DFT results

crystal & space group & system & theory & remark & cell spin magnetic moment [μ_B] & maximum site-projected spin moment [μ_B] \\
\hline
silicon(IV) selenide & P2$_{1}$/c, monoclinic & niobium incorporated on the silicon sublattice (NbSi) (site 2 of 2), 1 in 8 & rev-vdW-DF2 & - & 1 & 0.655 \\
K$_{2}$LiSb & Cmcm, orthorhombic & zinc incorporated on the lithium sublattice (ZnLi), 1 in 8 & r²SCAN+rVV10 & doubtful & 0.500 & 0.048 \\
CdSiN$_{2}$ & Pna2$_{1}$, orthorhombic & carbon incorporated on the nitrogen sublattice (CN) (site 2 of 2), 1 in 16 & r²SCAN+rVV10 & - & 1 & 0.366 \\
Sr2ZrGeO6 & Fm-3m & Al substituting for Ge, 1 in 4 & vdW-DF2 & doubtful & 0.000 & 0.000 \\
PNO & Cc, monoclinic & fluorine incorporated on the oxygen sublattice (FO), 1 in 12 & DFT-LDA & - & 1 & 0.627 \\
thortveitite-type indium pyrosilicate & - & arsenic incorporated on the oxygen sublattice (AsO) (site 3 of 3), 1 in 28 & BEEF-vdW & - & 1 & 0.350 \\
Sr$_{3}$Al$_{3}$Ge$_{2}$SbO$_{14}$ & P321, trigonal & scandium incorporated on the strontium sublattice (ScSr), 1 in 6 & optB88-vdW & - & 1 & 0.290 \\
Ga3Al4P7 & R3 & neutral Al vacancy (site 1 of 2), 28-atom cell & SCAN+rVV10 & - & 3 & 0.291 \\
BaNiSe$_{2}$O$_{8}$ & R$\bar{3}$, rhombohedral & neutral oxygen interstitial (O$_\text{i}$), 36-atom cell & r²SCAN+rVV10 & - & 6 & 1.706 \\
Ga$_{5}$Al$_{2}$P$_{4}$As$_{3}$ & R3m, rhombohedral & germanium incorporated on the aluminum sublattice (GeAl) (next to 1 As and 3 P), 1 in 6 & GGA-PBEsol & doubtful & 0.250 & 0.038 \\
NaTaOCl$_{4}$ & - & neutral sodium monovacancy (VNa) in a sheet, 28-atom cell & GGA-PBEsol & doubtful: the moment doesn't fit the electron count, so bands are partly filled on this k-mesh & 0.535 & 0.034 \\
Cs$_{2}$Bi$_{2}$O$_{5}$ & P1, triclinic & nitrogen incorporated on the oxygen sublattice (NO) (site 5 of 5), 20% N & r2SCAN meta-GGA & doubtful & 0.280 & 0.128 \\